Calculated properties

According to rev-vdW-DF2, the band of the C-O stretch of CO bonded to Ru (the higher in wavenumber of 2 such; one mode per cell) at the reacting site after the step O-H* + RuCpEt(CO)2 → O-Ru(C5H5)(CO)2* + C2H6 on α-cristobalite SiO2(101) surface with 4.9 single silanol groups per nm² (1.6 nm² per periodic cell) (remark: the product may have lower forms) has a bond length averaged over the stretching bonds of 1.157 Å.